DFT results

BEEF-vdW gives MoCrPt6 (P4/mmm) a net magnetic moment μ of 0.55 Bohr magnetons per atom.

r2SCAN+D3(BJ) predicts that NbMo2Se4Te2 (P-6m2) (+1.6% uniaxial deformation along [11-20]) (remark: doubtful) has a net magnetic moment μ of 0.08 Bohr magnetons per atom.